First-principles data

hybrid DFT (HSE06) run on Y2HfO3 (space group I4/mmm) finished: average DOS within approximately ±0.2 eV of the Fermi level = 0.233 states/eV per atom
hybrid DFT (HSE06) run on CdGa2N4Si (space group I-42m, No. 121), at 10 GPa finished: calculated minimum direct band gap = 3.530 eV
DFT (LDA) run on ordered In0.8Al0.2N (space group Imm2, No. 44), +2.4% uniaxial strain along [010] (remark: doubtful: the gap is so narrow that the bands may be crossed or inverted) finished: calculated band gap = 0.05 eV
DFT-PBEsol run on AgCuMgSc (space group F-43m, No. 216) finished: formation energy from the elements = -0.23 eV atom⁻¹
hybrid DFT (HSE06) run on Co3Fe4Ni (space group Im-3m, No. 229) finished: V/N = 12.0 Å³ per atom
DFT-PBEsol run on YSc2InN (space group P4/mmm), -0.75% uniaxial strain along [110] finished: average DOS within approximately ±0.2 eV of the Fermi level = 0.455 states/eV per atom, E_strain = 0.727 meV per atom, uniaxial normal stress (compression negative) = -1.688 GPa
DFT-PBEsol run on BeCd2Te3 (space group P3m1, No. 156), -2.4% biaxial strain in the (0001) plane (remark: doubtful) finished: average ε_∞ = 8.643, long-wavelength refractive index n_∞ averaged over polarisation directions = 2.940
MACE-MPA-0 (machine-learned potential) run on C15 Co2Nb, +3% biaxial strain in the (001) plane finished: lowest zone-centre optic mode frequency (negative when imaginary) = 65.75 cm^-1